crystal & symmetry & functional & calculated band gap [eV] & observed \\
\hline
Rb2HgH4 & Pnma & r²SCANh & 4.43 & - \\
Mg4Sn5O14 & P-1, no. 2 & r²SCAN & 2.97 & - \\
Tl4Sr8PdNb10WO40 & P4/m, no. 83 & r²SCANh & 1.96 & - \\
AgMg2AlS4 & I-42m, no. 121 & HSE & 3.59 & - \\
Ni3In2Se & R-3m, no. 166 & r²SCAN & 0.00 & - \\
Ca15Sc(BO3)(SeO3)15 & P1, no. 1 & r²SCANh & 5.04 & - \\
Be2GeSiAs4 & Pc, no. 7 & HSE06 with spin-orbit coupling & 1.26 & - \\
La2CeThN4 & P2/m, no. 10 & r²SCAN & 0.00 & - \\
Zr2N2Po & P42/nmc, no. 137 & r²SCANh & 1.00 & - \\
MgCdGe2N4 & Pc, no. 7 & r²SCAN+rVV10 & 2.14 & - \\
K2BaGe4B14N14 & P1, no. 1 & HSE & 1.82 & - \\
NbVB2 & Cmcm, no. 63 & r²SCAN & 0.00 & - \\
Hf3H2S2 & I41/acd, no. 142 & r²SCAN & 0.00 & - \\
NaSrAlH2F4 & P321 & HSE & 4.80 & - \\
keatite (SiO2) & P43212, no. 96 & HSE & 7.57 & SiO2 (phase not stated): band gap = 9.0 eV (indirect) \\
SrCaMg4N4 & P-3m1, no. 164 & HSE & 3.07 & - \\